r²SCAN+rVV10 gives a cluster of 2 Pt atoms on the bare GaAs(110) surface (lowest form found, including any reaction with the surface) (remark: an atom lies within the surface; it reacts with the surface, and a lower structure may well be missing) a shortest intracluster Pt–Pt distance of 2.81 Å, a shortest distance to a surface Ga atom of 2.36 Å, a Q_Bader of the cluster of -1.13 e, a net spin magnetisation of the cluster by Hirshfeld partitioning of 0.0 μ_B and an energy to detach the cluster from the support with its shape held frozen (positive if bound) of 8.17 eV. HSE06 hybrid DFT gives a carbon–magnesium defect pair (C_O–Mg_Si) in quartz (silica) (space group P3221) (charge 0, spin 1, about C1 symmetry, nucleus: Mg with 4 O at 1.84 to 2.21 Å, part of the defect, 2.84 Å from the atom with the most spin) (remark: the ground state is unsure) a ²⁵Mg nuclear quadrupole coupling constant of -22.2 MHz, an EFG asymmetry (Vxx − Vyy)/Vzz of 0.35, a Voronoi atomic spin population ρ of 0.008 electrons, a l = 0 projected spin population in the atom's PAW sphere of 0.001 electrons, a l = 1 component of the spin population in the atom's PAW sphere of 0.001 electrons and a d contribution to the site's PAW-sphere spin magnetisation of 0.001 electrons.